Sr3YPd8 (space group Cm, No. 8), neutral Pd monovacancy (site 3 of 4), 36-atom cell, μ_i = μ_i(pure element) by PET-OMAD-S (machine-learned potential) -> defect formation energy 1.9 eV
Pd5BiSe (space group P4/mmm, No. 123), neutral Bi monovacancy, 28-atom cell, μ_i = μ_i(pure element) by MACE-MPA-0 (machine-learned potential) -> defect formation energy 2.0 eV